Simulation summary

orthorhombic Ag$_{2}$Bi$_{2}$La (Cmcm) by r2SCAN+rVV10 -> stiffness coefficient c$_{11}$ 112 GPa, stiffness coefficient c$_{12}$ 49.4 GPa, stiffness coefficient c$_{13}$ 42.0 GPa, stiffness coefficient c$_{22}$ 80.9 GPa, stiffness coefficient c$_{23}$ 50.6 GPa, stiffness coefficient c$_{33}$ 115 GPa
monoclinic SrPb$_{2}$Br$_{6}$·5H$_{2}$O (C2/c) by r²SCAN -> stiffness coefficient c$_{11}$ 34.7 GPa, stiffness coefficient c$_{12}$ 13.2 GPa, stiffness coefficient c$_{13}$ 12.5 GPa, stiffness coefficient c$_{22}$ 35.2 GPa, stiffness coefficient c$_{23}$ 16.0 GPa, stiffness coefficient c$_{33}$ 47.8 GPa
La2MgWO6 (P-1) by r2SCAN+U -> stiffness coefficient c$_{44}$ 74.6 GPa, stiffness coefficient c$_{55}$ 37.0 GPa, stiffness coefficient c$_{66}$ 52.2 GPa, stiffness coefficient c$_{14}$ -26.6 GPa, stiffness coefficient c$_{15}$ 22.6 GPa, stiffness coefficient c$_{16}$ -7.0 GPa
TlLu(CO3)2 (C2/c) by r²SCAN -> stiffness coefficient c$_{46}$ 5.5 GPa
monoclinic Au$_{3}$Ca$_{2}$Pd$_{2}$ (C2/m) by r²SCAN -> stiffness coefficient c$_{46}$ 0.7 GPa
tetragonal BNi$_{5}$Si (P4/mmm) by r²SCAN -> stiffness coefficient c$_{11}$ 332 GPa, stiffness coefficient c$_{12}$ 218 GPa, stiffness coefficient c$_{13}$ 174 GPa, stiffness coefficient c$_{33}$ 394 GPa, stiffness coefficient c$_{44}$ 90.0 GPa, stiffness coefficient c$_{66}$ 176 GPa
rhombohedral Co$_{3}$Cu$_{3}$S$_{8}$ (R$\bar{3}$m) by r²SCAN -> stiffness coefficient c$_{11}$ 177 GPa, stiffness coefficient c$_{12}$ 81.9 GPa, stiffness coefficient c$_{13}$ 85.7 GPa, stiffness coefficient c$_{33}$ 171 GPa, stiffness coefficient c$_{44}$ 39.7 GPa, stiffness coefficient c$_{14}$ -0.8 GPa
La3Co (Pnma) by r²SCAN -> stiffness coefficient c$_{44}$ 7.8 GPa, stiffness coefficient c$_{55}$ 15.7 GPa, stiffness coefficient c$_{66}$ 12.6 GPa
Sr5Al4 (C2/m) by r²SCAN -> stiffness coefficient c$_{11}$ 30.1 GPa, stiffness coefficient c$_{12}$ 24.7 GPa, stiffness coefficient c$_{13}$ 16.6 GPa, stiffness coefficient c$_{22}$ 53.6 GPa, stiffness coefficient c$_{23}$ 15.6 GPa, stiffness coefficient c$_{33}$ 51.1 GPa
Y2TiRuSi2 (P-4m2) by r²SCAN -> stiffness coefficient c$_{11}$ 143 GPa, stiffness coefficient c$_{12}$ 100 GPa, stiffness coefficient c$_{13}$ 71.2 GPa, stiffness coefficient c$_{33}$ 170 GPa, stiffness coefficient c$_{44}$ 67.8 GPa, stiffness coefficient c$_{66}$ 80.7 GPa
tetragonal Ba$_{4}$CaF$_{10}$ (I4/m) by r²SCAN -> stiffness coefficient c$_{16}$ 1.0 GPa
orthorhombic Ag$_{2}$CaF$_{4}$ (Cmmm) by r²SCAN -> stiffness coefficient c$_{44}$ 14.6 GPa, stiffness coefficient c$_{55}$ 10.0 GPa, stiffness coefficient c$_{66}$ 8.9 GPa